Simulation summary

Task: estimate the r²SCAN result for InGa3N3As (Cm).
Answer: lattice parameter a 12.72 Å, unit-cell parameter b 3.511 Å, unit-cell parameter c 5.995 Å, theoretical density 6.109 g/cc, ⟨d_NN⟩ 2.058 Å and interaxial angle β in the conventional cell 116.4 degrees

Q: What does r²SCAN give for yttrium vanadate (#141)?
A: The highest phonon frequency at q = 0 for the cell used in the calculation is 914.2 cm-1.

Q: What does HSE give for NbTiC2 (#160)?
A: The minimum optical phonon frequency ω_min at the Γ point (imaginary modes negative) is 193.5 cm-1.

Q: What does PET-OMat-S (machine-learned potential) give for NbTaSi3C5 (#156) (at 3 gigapascals)?
A: The volume is 11.9 A^3/atom.

Task: estimate the r²SCAN result for KGeSb (#186).
Answer: hole effective mass (harmonic mean over directions) 0.292 m0

Q: What does GGA-PBEsol give for Sn2BaS3 (#139) (remark: doubtful: the gap is so narrow that the bands may be inverted)?
A: The hole effective mass (harmonic mean over directions) is 0.092 m0.

Q: What does r²SCAN give for GaCuNiRu (#216)?
A: The ρ(300 K) is 14.2 micro-ohm cm.

Task: estimate the evGW@r2SCAN result for Sc3AlO6 (P-3m1).
Answer: computed band-gap energy 5.86 eV